Computed values

We ran PBEsol on CdSnZn2O4 (No. 44) and found that its conduction-band effective mass is 0.60 m_0. When Y2Al3BN6 (No. 156) is calculated with PBE, the conduction-band effective mass is 0.25 m_0. When SnSi2Ge3 (No. 119) is calculated with PBE (remark: doubtful: the gap is so narrow that the bands may be inverted), the conduction-band effective mass is 0.13 m_0. When h-boron nitride (No. 194) is calculated with LDA, the conduction-band effective mass is 0.52 m_0. When HfPtS4 (P2/m) is calculated with rVV10, the conduction-band effective mass is 0.43 m_0. We ran PBEsol+D3 on ordered Mg0.5Zn0.5Cl2 (No. 12) (+1.6% (100) biaxial strain, out-of-plane dimension fixed) and found that its conduction-band effective mass is 0.41 m_0. When GeSc4Te7 (No. 164) is calculated with LDA, the conduction-band effective mass is 0.59 m_0. When Zn2AsI (No. 160) is calculated with r2SCAN+D3(BJ), the conduction-band effective mass is 0.15 m_0. When ordered Sc0.6Ga0.4N (No. 166) (constrained to the Sc3In2N5 lattice) is calculated with PBEsol, the conduction-band effective mass is 0.48 m_0. When Ca5As3H (No. 193) ((0001) plane strained biaxially by +1%) is calculated with PBE (remark: doubtful), the conduction-band effective mass is 0.96 m_0. When ordered Sn0.5Ge0.5O (No. 129) is calculated with rev-vdW-DF2, the conduction-band effective mass is 0.29 m_0. When MoSSe (Cm) is calculated with PBE+D3(BJ) (remark: doubtful), the conduction-band effective mass is 0.57 m_0. We ran mBJ on ZnPbSn2O6 (No. 8) and found that its conduction-band effective mass is 0.52 m_0. When Cs2CdSe2O6 (No. 166) ((10-10) plane strained biaxially by -0.75%) is calculated with LDA, the conduction-band effective mass is 0.62 m_0. When BaAg2SnS4 (I222) (+1% biaxial strain in the (001) plane, other dimensions held) is calculated with WC, the conduction-band effective mass is 0.29 m_0. When Ge3Si3N8 (R3) (-1.2% uniaxial strain along [0001]) is calculated with PBEsol, the conduction-band effective mass is 0.37 m_0.